First-principles data

| Crystal | Space group | Case | Functional | Result | experiment |
|---|---|---|---|---|---|
| K2SeBr6 (potassium hexabromoselenate(IV)) | #225 | biaxial ε_∥ = +0.75%, (001) plane | DFT-PBEsol | m_e* 0.31 mₑ | - |
| W2SnS6 | #156 | - | DFT (LDA) | formation enthalpy -0.7 eV atom⁻¹ | - |
| CoSe (cobalt monoselenide) | #194 | - | PET-OMat-S (machine-learned potential) | formation enthalpy -0.1 eV atom⁻¹ | formation enthalpy = -14.6 kcal/mol (298 K) |
| YPdGaO4 | #107 | - | MACE-MPA-0 (machine-learned potential) | formation enthalpy -1.9 eV atom⁻¹ | - |
| InP (indium monophosphide) | - | - | GW (G₀W₀@LDA) | calculated VBM–CBM gap 1.3 eV | band gap = 1.34 eV (zinc blende, 300 K) |
| CaSn2ZnSe4 | #99 | 1 GPa | DFT (LDA) | density of states N(E) averaged over approximately E_F ± 0.2 eV 0.220 states/eV per atom | - |
| Au5Al | #155 | - | PET-OMat-S (machine-learned potential) | formation enthalpy -0.2 eV atom⁻¹ | - |
| Tl12NFBr8 | P4/m | +4.5% shear strain between [001] and [100] | SevenNet-l3i5 (machine-learned potential) | strain energy per atom 1.183 meV/atom; shear stress τ 0.242 GPa | - |